rhombohedral CsK₃Hf₄Te₈ in No. 160; r2SCAN meta-GGA; density: 6.421 g/cc; average nearest-neighbor distance ⟨dNN⟩: 3.070 Å; lattice parameter a: 8.294 Å; unit-cell edge length c: 25.85 Å; K–neighbour distance averaged over the 6 closest atoms: 3.536 Å; Cs–neighbour distance averaged over the 6 closest atoms: 3.598 Å
MnPdO₄, 2D sheet; HSEsol; ionisation energy: 9.32 eV
tetragonal Ti₂Ni(001) surface in No. 139, thickness t = 14.4 Å; DFT (PBEsol); D(E) averaged from about 0.2 eV below to about 0.2 eV above EF: 1.130 states/eV per atom; spin polarization near EF: 25.35 %; largest single-site spin moment (m_max): 0.915 Bohr magnetons
tetragonal HfPt₉Sn₂ in No. 123, neutral platinum-site vacancy (site 2 of 4), supercell of 24 atoms; HSE06 hybrid DFT (remark: doubtful: the average over energy may be far from the value at the Fermi level itself, and can even change the other way); D(E) averaged from about 0.4 eV below to about 0.4 eV above EF: 0.229 states/eV per atom
triclinic Zn₂Si₂Bi₃P in No. 1; PET-OMat-S+D3(BJ) (machine-learned potential); mean atomic volume: 27.0 Å³ per atom
Heusler NbCo₂Al in No. 225, magnesium-for-cobalt substitution, with 25% magnesium; DFT (PBEsol); D(E) averaged from about 0.4 eV below to about 0.4 eV above EF: 0.639 states/eV per atom; spin polarization near EF: -15.42 %; total magnetic moment per cell: 1.668 Bohr magnetons; largest single-site spin moment (m_max): 0.978 Bohr magnetons
monoclinic MgBe₂Se₃(010) surface in No. 9, thickness t = 11.5 Å; HSE06 hybrid DFT; average nearest-neighbor distance ⟨dNN⟩: 2.250 Å; vertical distance between the film's topmost and bottommost nuclei: 9.857 Å; shortest interatomic distance: 2.133 Å
Cs2MoOCl5 in I4mm, (100) surface, 10.7 Å film; HSE06 hybrid DFT; electron affinity (EA): 4.17 eV
orthorhombic Sr₂MgBiP in No. 36; DFT (PBEsol); longitudinal acoustic velocity (polycrystalline average): 3.778 km/s; aggregate shear-wave velocity VS: 2.199 km/s; elastic-constant Debye temperature TD: 232.9 K
orthorhombic RuCu₃Ni₅ in No. 44; MACE-MPA-0 (machine-learned potential); VRH shear modulus G: 72.80 GPa; isotropic Young's modulus in the Voigt–Reuss–Hill (VRH) scheme: 191.2 GPa; highest Gamma-point phonon wavenumber of the calculated cell: 229.5 cm^-1; energy of mixing ΔE_mix (reference states: RuNi₈ and RuCu₈, both in space group I4/mmm): 34.41 meV per atom; Poisson's ratio (Voigt–Reuss–Hill average): 0.313; longitudinal acoustic velocity (polycrystalline average): 5.376 km/s
tetragonal NbSiSe in No. 129; OFR2; D(E) averaged from about 0.2 eV below to about 0.2 eV above EF: 0.417 states/eV per atom
triclinic RbCl₃(100) surface in No. 2, thickness t = 22.0 Å; HSE12s (remark: doubtful: the run may have ended in a false, metastable or unconverged electronic or spin state); calculated Eg (direct): 3.784 eV
rhombohedral Fe₂CoNi(112̄0) surface in No. 160, thickness t = 7.4 Å; DFT-LDA (remark: doubtful: the cells may differ in a second way, such as a distortion that only some of them made, so their differences needn't come from the stated change); D(E) averaged from about 0.2 eV below to about 0.2 eV above EF: 1.140 states/eV per atom; spin polarization near EF: -71.48 %
monoclinic Cs₂ZrCl₄Br₂ in No. 12, neutral bromine-site vacancy, supercell of 36 atoms; r2SCAN meta-GGA; average displacement of first-nearest-neighbor atoms away from the defect site: 0.231 Å; maximum host-atom displacement: 0.414 Å
cubic Be₄FeSi in No. 216; DFT (PBEsol); extraordinary minus ordinary refractive index: 0.000
monoclinic RbTlS₅ in No. 8, neutral thallium-site vacancy, 28-atom supercell, elemental reference states; mBEEF (remark: doubtful: it includes the strain energy of another functional's geometry); formation energy: 1.45 eV